Within HSE06@PBE, In2AsBr [P-6m2, No. 187] (remark: doubtful: the step to a band edge, which was taken from another method's bands, may not hold here) is found to have a calculated band gap of 0.63 eV.
ScBi2FeO6 [R3, No. 146] (+4.5% [11-20]/[0001] shear strain) was studied in PBEsol0 (remark: not the ground state), where its calculated band gap equals 4.16 eV.